Calculations on platinum dialuminide (PtAl2) (Fm-3m) (fluorite structure, uniaxial compression along [110], other stress components relaxed) with r2SCAN meta-GGA (remark: past the first instability in r2SCAN) yield an E_strain at 6% compressive strain of 16.9 meV atom⁻¹, an E_strain at 7% compressive strain of 21.5 meV atom⁻¹, an E_strain at 7.5% compressive strain of 23.8 meV atom⁻¹ and an E_strain at 8% compressive strain of 26.0 meV atom⁻¹.

Calculations on an ordered alloy with Cu on 1 of 16 W sites in W (Im-3m) (neutral W15Cu cell of symmetry Pm-3m, in tension along [100], other stresses relaxed) with r2SCAN meta-GGA yield an elastic strain energy per atom under a tensile strain of 1% of 1.8 meV atom⁻¹, an elastic strain energy per atom under a tensile strain of 2.5% of 11.3 meV atom⁻¹, an elastic strain energy per atom under a tensile strain of 5% of 41.9 meV atom⁻¹, an elastic strain energy per atom under a tensile strain of 7.5% of 87.0 meV atom⁻¹, an elastic strain energy per atom under a tensile strain of 10% of 141.0 meV atom⁻¹ and an elastic strain energy per atom under a tensile strain of 12.5% of 198.0 meV atom⁻¹.

Calculations on magnesium fluoride (MgF2) (P42/mnm) (rutile-type, [001] shear of (010) planes, otherwise stress-free) with r2SCAN meta-GGA yield an E_strain at shear strain γ = 1.4% of 0.4 meV atom⁻¹, an E_strain at shear strain γ = 3.5% of 2.4 meV atom⁻¹, an E_strain at shear strain γ = 7% of 9.5 meV atom⁻¹, an E_strain at shear strain γ = 10.5% of 21.3 meV atom⁻¹, an E_strain at shear strain γ = 14% of 37.4 meV atom⁻¹ and an E_strain at shear strain γ = 17.5% of 57.6 meV atom⁻¹.

With DFT (PBEsol), we obtain for iron (Fe) (Im-3m) (under (112)[11-1] shear, all other stress components relaxed) an E_strain at shear strain γ = 1.4% of 0.6 meV atom⁻¹, an E_strain at shear strain γ = 3.5% of 3.9 meV atom⁻¹, an E_strain at shear strain γ = 7% of 15.6 meV atom⁻¹, an E_strain at shear strain γ = 10.5% of 34.7 meV atom⁻¹, an E_strain at shear strain γ = 14% of 59.3 meV atom⁻¹ and an E_strain at shear strain γ = 17.5% of 87.8 meV atom⁻¹.